Simulation summary

PET-OMat-S (machine-learned potential) predicts that MnVSb2 [P-3m1] has a single-crystal elastic constant C44 of 73.21 GPa, a Poisson's ratio (Voigt–Reuss–Hill average) of 0.286, a longitudinal wave speed cL in a polycrystal of 3.959 km s⁻¹, a polycrystalline transverse sound velocity of 2.166 km s⁻¹ and a Debye characteristic temperature from elastic data of 262.6 K.
PET-OMat-S (machine-learned potential) predicts that NbRuNiSi2 [I-4m2] has a single-crystal elastic constant C44 of 56.27 GPa, a Poisson's ratio (Voigt–Reuss–Hill average) of 0.347, a longitudinal wave speed cL in a polycrystal of 6.141 km s⁻¹, a polycrystalline transverse sound velocity of 2.973 km s⁻¹ and a Debye characteristic temperature from elastic data of 412.3 K.
LDA gives B2 VRu [Pm-3m] a single-crystal elastic constant C44 of 110.0 GPa, a Poisson's ratio (Voigt–Reuss–Hill average) of 0.361, a longitudinal wave speed cL in a polycrystal of 6.481 km s⁻¹, a polycrystalline transverse sound velocity of 3.026 km s⁻¹ and a Debye characteristic temperature from elastic data of 433.1 K.
PBE+D3(BJ) gives In2GaSb3 [P3m1] a single-crystal elastic constant C44 of 19.60 GPa.
PET-OMat-S (machine-learned potential) predicts that hexagonal TiMo3N4 [P-6m2] has a single-crystal elastic constant C44 of 212.7 GPa.
PET-OMAD-S (machine-learned potential) predicts that rhombohedral CsLaAsCl [R3m] has a single-crystal elastic constant C44 of 12.47 GPa.
PBE gives tetragonal Ba2TiPbO6 [P4/mmm] a single-crystal elastic constant C44 of 75.53 GPa.
PET-MAD-S 1.6 (machine-learned potential) predicts that trigonal Sn5C3Ge2 [P3m1] has a single-crystal elastic constant C44 of 14.14 GPa, a Poisson's ratio (Voigt–Reuss–Hill average) of 0.293, a longitudinal wave speed cL in a polycrystal of 3.495 km s⁻¹, a polycrystalline transverse sound velocity of 1.892 km s⁻¹ and a Debye characteristic temperature from elastic data of 227.9 K.